Computed values

TiNb2HfN2 (Pm) / SevenNet-l3i5 (machine-learned potential) / lowest q = 0 optical phonon frequency ν_opt (minus sign if imaginary): 102.0 cm-1
BSeF (R3m) / rev-vdW-DF2 / lowest q = 0 optical phonon frequency ν_opt (minus sign if imaginary): 203.1 cm-1
WAlO4 (C2/m), +1% biaxial strain in the (010) plane / r²SCAN / lowest q = 0 optical phonon frequency ν_opt (minus sign if imaginary): 155.9 cm-1
Ga3Fe (P4_2/mnm) / MACE-MPA-0 (machine-learned potential) / lowest q = 0 optical phonon frequency ν_opt (minus sign if imaginary): 43.55 cm-1
Al2GaIn3As6 (P-4m2) / GGA-PBEsol / lowest q = 0 optical phonon frequency ν_opt (minus sign if imaginary): 42.54 cm-1 / directionally averaged lattice thermal conductivity κ_L at 300 K: 15.63 W/m-K / κ_L (⊥ c, 300 K): 17.72 W/m-K / c-axis lattice thermal conductivity at 300 K: 11.46 W/m-K / mean phonon thermal conductivity κ_ph at 300 K, excluding phonon-isotope scattering: 15.67 W/m-K
La8AgAuAl2 (I4/mmm) / GGA-PBEsol / lowest q = 0 optical phonon frequency ν_opt (minus sign if imaginary): 37.52 cm-1
Ir4As4Se3S (R3) / r²SCAN / lowest q = 0 optical phonon frequency ν_opt (minus sign if imaginary): 119.5 cm-1
Ca3PCl3 (Cmmm) / GGA-PBEsol / lowest q = 0 optical phonon frequency ν_opt (minus sign if imaginary): 70.19 cm-1 / average electronic part of the relative permittivity: 4.627 / isotropically averaged refractive index n(λ → ∞): 2.151
Al2Ga3AsP4 (Imm2) / PET-OMat-S (machine-learned potential) / lowest q = 0 optical phonon frequency ν_opt (minus sign if imaginary): 71.13 cm-1
W (Pm-3n) / PET-OMat-S (machine-learned potential) / lowest q = 0 optical phonon frequency ν_opt (minus sign if imaginary): 98.76 cm-1
FrCs4HBr4 (I4/m), +3% uniaxial strain along [100], other dimensions held / r²SCAN / lowest q = 0 optical phonon frequency ν_opt (minus sign if imaginary): 12.24 cm-1
PbCdSe2 (Pmc2_1) / HSE / lowest q = 0 optical phonon frequency ν_opt (minus sign if imaginary): 18.68 cm-1
HgCdBe2S4 (I-4) / r²SCAN / lowest q = 0 optical phonon frequency ν_opt (minus sign if imaginary): 58.98 cm-1
VLuBa2O6 (Fm-3m) / r²SCAN (remark: doubtful: two programs disagree under PBEsol) / lowest q = 0 optical phonon frequency ν_opt (minus sign if imaginary): 113.0 cm-1
Nb3Al5 (Cmmm) / GAM / lowest q = 0 optical phonon frequency ν_opt (minus sign if imaginary): 130.7 cm-1
AlB2 (P6/mmm), +1% [0001] uniaxial strain / DFT-LDA / lowest q = 0 optical phonon frequency ν_opt (minus sign if imaginary): 292.1 cm-1